Calculated properties

- Si(100)-(2×1), with one H on each dimer atom, band of the antisymmetric C-H stretch of CH2 bonded to two C (mixed with the antisymmetric C-H stretch of CH2 bonded to C and Si; one mode per cell) at the reacting site after the step Si-H* + Si(nPr)(OMe)3 → Si-Si(nPr)(OMe)2* + MeOH, 1.2 nm² cell: rev-vdW-DF2 (remark: not checked against measurements; the product may have lower forms) out-of-plane IR intensity per cell 1.4 km/mol
- Al-doped polar orthorhombic HfO₂ (Pca2₁) with Al on 12.5% of cation sites and charge-compensating vacancies on 3.12% of O sites, (111)-oriented film, ε = -2% (biaxial), one Hf₂₈Al₄O₆₂ special quasirandom structure, monodomain, x1 along the long cell axis, x3 along P referenced to fluorite: r2SCAN+rVV10 (remark: not checked against measurements; a more distorted form of the stress-free polar phase is lower) piezoelectric stress constant e33 -3.15 C/m2, piezoelectric stress constant e31 -2.66 C/m2, piezoelectric stress constant e32 -2.32 C/m2, piezoelectric stress constant e15 -0.10 C/m2, piezoelectric stress constant e24 0.61 C/m2
- solid Co(C8H8)(C5H5) (C8H8 has SMILES C1=CC=CC=CC=C1), 4 formula units per primitive cell of the P21/c molecular crystal: rev-vdW-DF2 density 1.585 g/cm^3, unique-axis lattice constant 7.334 Å
- 3C-SiC, substitutional Ag on the Si site: DD-RSH-CAM (remark: this charge state isn't settled) shortest Ag–C separation, defect charge +2 2.13 Å, off-center displacement of Ag (charge state +2) 0.01 Å
- H₂S adsorbate on a clean RuO₂(110) substrate, coverage 0.85 per nm², reacted: split into SH (on Ru) and H (on O), 1 S-H bond opened: RPBE (remark: the same calculation in r2SCAN+rVV10 missed its lab check; the slab's magnetism is unchecked; other products may be lower) reactive adsorption energy relative to the gas-phase molecule (negative = exothermic) -1.24 eV
- α-quartz SiO₂ in P3₂21, substitutional F on the O site adjacent to H in an interstitial position, charge +1, spin 1/2, about C1 symmetry, nucleus: O with 2 Si at 1.61 to 1.62 Å, 2.32 Å from the atom with the most spin: HSE06 (remark: this charge is never the stable one) ¹⁷O hyperfine coupling (Axx + Ayy + Azz)/3 -14.8 MHz, ¹⁷O dipolar hyperfine coupling T (A∥ = a_iso + 2T) -4.50 MHz, ¹⁷O nuclear quadrupole coupling e²Qq/h -5.33 MHz, asymmetry parameter η 0.20, site spin magnetisation (Voronoi-cell integration) 0.023 electrons, spin-up minus spin-down s occupation in the atom's PAW sphere 0.002 electrons
- CH3CHCH2 adsorbed on Ru(0001): rev-vdW-DF2 adsorption-induced change in zero-point energy -0.04 eV, q_Bader(ads) -0.27 e, work function shift on adsorption at 1 adsorbate per 1.02 nm² -0.68 eV, upper end of the adsorbate's harmonic vibrational spectrum 3010 cm^-1
- Ga1 In1 O4 Zn1 in P2/m, substitutional Os on the Ga site, cation-ordered structure, lowest-energy configuration for each charge state: DD-r2SCAN (remark: the supercell may bias an open shell's anisotropy; not checked against measurements) lowest principal value of the elastic dipole tensor for q = +2, EF = E_VBM (positive = expansive) 6.7 eV, elastic dipole tensor, middle principal component, q = +2, EF at VBM, positive if the defect expands the lattice 8.6 eV, elastic dipole tensor, max. principal value (q = +2, EF at VBM, > 0 for expansion) 15.9 eV
- unimolecular decomposition SiH₂FI⁻ → F + SiH₂I⁻ in vacuum: ωB97M-V//ωB97X-D3(BJ) (remark: not checked against measurements) dissociation energy D_0 4.59 eV
- a free-standing (101) film of 8 cation layers cut from polar orthorhombic (Pca21) ZrO2, polar axis c, with 2 H2O taken up on each face and 1 × (H⁺ taken off on the positive face and H⁺ added on the negative face) per 37 Å² cell: r2SCAN+rVV10 (remark: not checked against measurements) ⟨M–O⟩ bond length of 3-coordinated O at the negative polar (P⁻) termination 2.13 Å, average net Bader charge of O with 3 cation neighbors at the P− surface -1.32 e, d_avg(OH–cation) for 1-coordinate OH at the negative polar surface 2.10 Å, mean Bader charge on OH bonded to 1 cation at the negative polar face -0.70 e, avg. OH–cation bond length (CN 2, negative polar face) 2.21 Å, mean net charge from Bader analysis of OH with 2 cation neighbours on the polarisation's negative face -0.71 e
- W in Im3̄m, W diffusion via vacancies, diffusion of a constituent element: optB86b-vdW on r2SCAN geometries intrinsic diffusion activation energy (equilibrium vacancies) 5.01 eV
- Pt in Fm3̄m, cleavage along the (100) plane, fracture between adjacent planes of atoms initially 1.97 Å apart: r²SCAN (remark: not checked against measurements; a lower, probably false magnetic state was set aside) work of cleavage into two relaxed (1×1) surfaces 4.16 J m⁻², ideal work of separation W_sep to create two unrelaxed surfaces 4.21 J m⁻², theoretical cohesive strength for rigid-block separation 30.0 GPa, opening displacement at peak traction 0.54 Å, rigid decohesion energy per bond crossing the cleavage plane 0.51 eV